DFT (PBEsol) predicts that Mo2Nb in P-3m1 (+3.6% biaxial strain parallel to (0001)) has an average volume per atom of 16.5 Å³ per atom.
WC predicts that a 2D sheet of B2PN (in-plane strain: +1.5%, biaxial) has an ionization potential of 5.08 eV.
r2SCAN meta-GGA predicts that ReW3O12 in Cm (at 5 GPa) has a lattice parameter a of 10.66 Å, a b of 10.67 Å, a unit cell dimension c of 3.789 Å, a crystal density of 7.161 g/cc and an average distance from each atom to its closest neighbor of 1.822 Å.
HSEsol predicts that SrSnS3 in Pnma (+3% uniaxial strain along [100]) has a calculated energy band gap of 1.61 eV.
MACE-MPA-0+D3(BJ) (machine-learned potential) predicts that ordered SrHf0.5Zr0.5O3 in I4/m (-1% biaxial strain parallel to (110)) has an average volume per atom of 13.7 Å³ per atom.
PBE+U predicts that SrTlVF6 in P-31c has a calculated gap between occupied and unoccupied bands at the sampled k-points (may overestimate the band gap, reported as 0 below 0.1 eV) of 2.38 eV.
DFT (PBEsol) predicts that C15 Pt2Ca has a density of electronic states g(E) within roughly 0.2 eV on either side of the Fermi level of 0.716 states/eV per atom, a GH of 67.66 GPa, a Hill Young's modulus EH of 176.8 GPa, an elastic stiffness coefficient c11 of 222.4 GPa, an elastic stiffness coefficient c12 of 117.6 GPa and an elastic stiffness coefficient c44 of 80.28 GPa.
HSE06@PBE predicts that InGaAlN3 in P3m1 (+3.6% uniaxial strain along [11-20], other dimensions held) has a calculated energy band gap of 1.74 eV.